Computed values

GGA-PBEsol predicts that Ta2InSe2S2 [Cm] has an average DOS within approximately ±0.4 eV of the Fermi level of 0.428 states/eV per atom and an energy relative to the ordered Imm2 structure of 4.944 meV/atom.
MS-B86bl gives the titanium vanadium niobium oxide TiV₂NbO₈ [P2/m, No. 10] (at 2.5 GPa) an average DOS within approximately ±0.4 eV of the Fermi level of 0.304 states/eV per atom, a DOS spin polarization near E_F of 96.24 % and a highest spin magnetic moment among all atomic sites of 1.433 μ_B.
r2SCAN-L predicts that Ag₃GeS₄ [Pmn2₁, No. 31] (+2% uniaxial strain along [001], other dimensions held) has an average DOS within approximately ±0.4 eV of the Fermi level of 0.633 states/eV per atom.
r²SCAN gives AgPdAu2In [P3m1] an average DOS within approximately ±0.4 eV of the Fermi level of 0.308 states/eV per atom.
r²SCAN gives Zr4Ir4Si3Ge [Pm] (-1.5% uniaxial strain along [100]) an average DOS within approximately ±0.4 eV of the Fermi level of 0.512 states/eV per atom, a strain energy of 3.128 meV/atom and a uniaxial stress (tension positive) of -4.022 GPa.
optB86b-vdW gives the tungsten titanium chromium carbide WTiCrC₃ [P6̄m2, No. 187] (P-6m2 order with 14% unlike pairs) an average DOS within approximately ±0.4 eV of the Fermi level of 0.534 states/eV per atom, a DOS spin polarization near E_F of 10.72 % and a highest spin magnetic moment among all atomic sites of 0.311 μ_B.
HISS predicts that IrGe4 [P3121] (-3% biaxial strain in the (0001) plane) has an average DOS within approximately ±0.4 eV of the Fermi level of 0.172 states/eV per atom, a strain energy of 28.13 meV/atom and a mean in-plane stress σ_∥ (positive = tensile) of -9.041 GPa.
HISS predicts that the scandium copper oxide ScCu₂O₄ [I4₁/a, No. 88] (on the lattice of GdCu2O4) has an average DOS within approximately ±0.4 eV of the Fermi level of 0.118 states/eV per atom, a DOS spin polarization near E_F of 100 % and a highest spin magnetic moment among all atomic sites of 0.580 μ_B.